Simulation summary

Formula, Case, Theory, Remark, Result
gaseous SiF2(OMe), name: difluoro(methoxo)silicon, ωB97M-V//ωB97X-D3(BJ), not checked against measurements, vertical IE 9.26 eV; IP_ad 7.76 eV; vertical EA 1.27 eV; adiabatic electron affinity EA_ad 2.18 eV; anion VDE 3.00 eV
gaseous B(SiH3)3, name: tris(silyl)borane, CCSD(T)//ωB97X-D3(BJ), not checked against measurements, vertical IE 9.99 eV; AIE (cation rearranges) 8.78 eV; vertical EA 1.56 eV; adiabatic electron affinity EA_ad 1.94 eV; anion VDE 2.28 eV
gaseous Re(OH)4, name: tetrahydroxorhenium, PBE0-D3(BJ)//ωB97X-D3(BJ), not checked against measurements, vertical IE 8.49 eV; IP_ad 6.99 eV; vertical EA 1.04 eV
gaseous CaCl2, name: calcium dichloride, B2GP-PLYP-D3(BJ)//ωB97X-D3(BJ), not checked against measurements, vertical IE 10.65 eV; IP_ad 9.71 eV; vertical EA 0.83 eV; adiabatic electron affinity EA_ad 1.09 eV; anion VDE 1.33 eV